DFT results

At the PBEsol on r2SCAN geometries level, vacancy-assisted Cr migration in rhodium aluminide (Pm3̄m) (substitutional on the Al site, paired with V_Al) (remark: not checked against measurements; activation energies built on it missed their lab check) shows an Em (3D) of 2.99 eV and a highest saddle-point energy for solute jumps, relative to the most stable solute–vacancy pair of 2.99 eV. At the RPBE on r2SCAN geometries level, K migration by the vacancy mechanism in Re (P63/mmc) (on Re's site, paired with a vacancy of Re) (remark: not checked against measurements) shows an Em (3D) of 2.33 eV and a highest saddle-point energy for solute jumps, relative to the most stable solute–vacancy pair of 2.33 eV. According to RPBE, diffusion of the interstitial O in bulk MnP-type NiSi (remark: not checked against measurements; some host atoms leave their sites in the lowest form) has a diffusion barrier of 0.50 eV. According to r2SCAN, diffusion of the pair of substitutional S and a vacancy on Ti sites along the (011) twin boundary in C54 TiSi2 (axes labelled shortest to longest as a, b, c) (remark: not checked against measurements; a path might leave an antisite behind) has a migration energy along [100] of 3.76 eV and a migration energy along [011̄] of 2.84 eV. At the RPBE level, diffusion of the pair of substitutional Ti and a vacancy on Ni sites along the Σ5 (310)[001] symmetric tilt grain boundary in CsCl-type NiAl (remark: not checked against measurements; a path might leave an antisite behind; may depend on the cell's width; a lower path may exist) shows a migration energy along [13̄0] of 3.81 eV, an excess migration barrier over bulk for the easiest direction of -0.76 eV and a migration barrier in the easiest direction minus the bulk's, plus the segregation energy of -2.48 eV. According to HSE06, migration of the Ar interstitial in cubic scandia (path: the lowest for long-range travel, charge 0) (remark: not checked against measurements) has an activation energy for migration of 2.82 eV, a migration volume ΔVm = ∂Em/∂P of 1.6 Å3, a dE_m/dε for in-plane biaxial strain, (001) plane (ε > 0 in tension, min. over orientations) of -106 meV/%, a strain derivative of the migration barrier for biaxial strain in the (001) plane (tensile positive), maximum over orientations of 84 meV/%, a minimum strain derivative of the migration barrier over orientations, uniaxial stress along [110] (tensile strain positive) of -87 meV/% and a max. dE_m/dε over orientations (uniaxial stress ∥ [110], tensile ε > 0) of 109 meV/%. At the RPBE level, diffusion of the interstitial H along the coincidence interface of NiAl(110) with Ta-terminated WC-type TaN(0001) (13:20 supercell match, relative rotation 16.1°, with the strain (1.5% and -0.6%) applied to TaN) (remark: the same calculation in r2SCAN missed its lab check; an idealized interface) shows a migration energy along [001] of 0.58 eV, a migration energy along [11̄0] of 0.58 eV, an excess migration barrier over bulk for the easiest direction of 0.09 eV and a migration barrier in the easiest direction minus the bulk's, plus the segregation energy of -0.74 eV. At the RPBE on r2SCAN geometries level, W migration by the vacancy mechanism in RhSi (Pnma) (on Rh's site, paired with a vacancy of Rh, axes b < a < c) (remark: not checked against measurements; an upper bound; activation energies built on it missed their lab check) shows a migration energy along [010] of 2.52 eV, an upper bound on the migration barrier within the (001) plane of 2.68 eV, an Em (3D), upper bound of 3.29 eV and a highest saddle-point energy for solute jumps, relative to the most stable solute–vacancy pair of 2.25 eV.